r2SCAN+SOC run on In4GaSb5 (Imm2, #44) finished: volume = 33.9 Å³ per atom
HSE12s+SOC run on LaNi2Sn (R-3m, #166) finished: density of states within about 0.2 eV of the Fermi level = 0.713 states/eV per atom, mean Fermi velocity = 4.078 10⁵ m/s